Calculated properties

Q: What does DFT-PBEsol give for SnCdMgSeS$_{2}$ (Cm, #8)?
A: The bulk modulus B is 69 GPa.

Task: estimate the DFT (r2SCAN) result for YAgAs (P63/mmc) (remark: without LO-TO splitting).
Answer: maximum zone-center phonon frequency (no LO-TO splitting) 208 cm-1

Q: What does PET-OMat-S (machine-learned potential) give for ZrHfPb$_{2}$O$_{6}$ (P1, #1) (at p = 3 GPa)?
A: The lowest ω$_{opt}$(Γ) (< 0 if imaginary) is 32.64 cm-1.

Task: estimate the DFT-PBEsol result for gallium monosulfide (GaS) (Pnnm, #58) (remark: without LO-TO splitting).
Answer: maximum zone-center phonon frequency (no LO-TO splitting) 389 cm-1
In the lab, GaS (β, P63/mmc) shows a highest zone-centre phonon of 357.6 cm⁻¹ (298 K, A1g mode, Raman).

Q: What does hybrid DFT (HSE06) give for TlPS2Se2 (P1)?
A: The ΔH$_{f}$ is -0.20 eV atom⁻¹.

Q: What does DFT-PBEsol give for Cu$_{3}$AsSe$_{4}$ (P$\bar{4}$3m, #215)?
A: The bulk modulus B is 73 GPa.

Task: estimate the PET-MAD-S 1.6 (machine-learned potential) result for K$_{2}$SCl$_{6}$ (Fm$\bar{3}$m, #225).
Answer: ΔH$_{f}$ -1.20 eV atom⁻¹

Task: estimate the DFT (LDA) result for Co2GaGe2 (P-3m1).
Answer: volume 13.0 Å³ per atom